Simulation summary

LAK gives Sn5MgO6 (space group P4mm) (+1.6% biaxial strain in the (001) plane) a hole effective mass m_h* harmonically averaged over directions of 1.502 m₀.